Computed values

1. CaNiCN, (100)-oriented film, about 9 Å thick (on the ordered crystal's own axes), with Sr for the outermost Ca: MS-B86bl average DOS within approximately ±0.2 eV of the Fermi level 0.454 states/eV per atom
2. orthorhombic Y2Pd4GaGe3 in C222, No. 21: HSEsol average DOS within approximately ±0.4 eV of the Fermi level 0.383 states/eV per atom
3. triclinic ordered WSe1.5Te0.5 in P1, No. 1, point defect I(Se) (site 6 of 6), 1 in 12: HSE06+D3(BJ) calculated largest energy gap near the Fermi level 1.004 eV, calculated HOMO-LUMO gap 0.000 eV
4. orthorhombic ordered Cd0.25Zn0.75Se0.5Te0.5 in Amm2, No. 38: vdW-DF3-opt2 (remark: doubtful: it includes the strain energy of another functional's geometry) ΔHf -0.48 eV per atom
5. Ca2VN3 in Cmc21, Ta substituting for V, 1 in 6: HSE energy of substitution -0.42 eV
6. monoclinic KLaSiSe4 in P21, No. 4, neutral point defect Vac(La), 28-atom cell, from the pure elements: SevenNet-l3i5 (machine-learned potential) formation energy E_f 6.59 eV
7. orthorhombic Sc2Si3 (100) in Fdd2, No. 43, 9.0 Å film: HSE calculated band-gap energy 0.00 eV
8. 6R-tantalum diselenide, point defect Ti(Ta) (site 1 of 2), 1 in 8: GGA-PBEsol (remark: doubtful: the cells may differ in a second way, such as a distortion that only some of them made, so their differences needn't come from the stated change) average DOS within approximately ±0.4 eV of the Fermi level 0.549 states/eV per atom
9. Y5N in R-3m, (11-20) surface, 3.5 Å film: GGA-PBEsol work function Φ 2.96 eV
10. rhombohedral Co2NiCu (11-20) in R3m, No. 160, 7.4 Å film: EAM (force field) surface energy 2.07 J/m^2
11. monoclinic ordered ScZr0.5Ti1.5MnP2 in Cm, No. 8: GGA-PBEsol cell volume per atom 14.8 Å3/atom
12. tetragonal ScSbO4 in I41md, No. 109, point defect Sn(Sb), 1 in 4: r²SCAN energy of substitution 1.35 eV
13. monoclinic ordered Al0.5In0.5B4P3Sb2 in Pm, No. 6: LDA (remark: doubtful: it includes the strain energy of another functional's geometry) ΔHf 0.09 eV per atom
14. tetragonal Pt4Ag in I4/m, No. 87: v2-sregTM average DOS within approximately ±0.4 eV of the Fermi level 1.084 states/eV per atom
15. Sc4Pt2Ag in R-3m, (0001) surface, 7.4 Å film: EV93 work function Φ 2.36 eV
16. orthorhombic EuZn2 in Imma, No. 74: HSE ΔHf -0.25 eV per atom
17. tetragonal ZrNi2Ge3 in I4/mmm, No. 139, point defect Si(Ge) (7-fold site), 1 in 12: LDA (remark: doubtful: it includes the strain energy of another functional's geometry) energy of substitution -0.37 eV
18. monoclinic SrCa5O6 in C2/m, No. 12: GGA-PBEsol (remark: without LO-TO splitting) highest phonon wavenumber at q = 0 (without LO–TO splitting) 468 cm⁻¹
19. tetragonal Ti2MnIn (110) in P4/mmm, No. 123, 6.4 Å film: r²SCAN+rVV10 surface energy 2.09 J/m^2
20. ZrP2O6F2, neutral point defect Vac(F) in a sheet, 33-atom cell: GGA-PBEsol net spin magnetic moment per cell 1 Bohr magnetons, max. atomic spin moment ms 0.146 Bohr magnetons
21. monoclinic Ca3Ga4Al2 in C2/m, No. 12: r²SCAN+SOC (remark: doubtful: it includes the strain energy of another functional's geometry) ΔHf -0.50 eV per atom
22. tetragonal Au3AgCu2 (101) in P4/mmm, No. 123, 10.9 Å film: r²SCAN surface energy 1.20 J/m^2
23. LaPtAuAl2, (100)-oriented film, about 9 Å thick (on the ordered crystal's own axes): HSE work function Φ 3.90 eV
24. NbS in P-3m1, Na substituting for Nb, 1 in 18: HSE average DOS within approximately ±0.4 eV of the Fermi level 0.451 states/eV per atom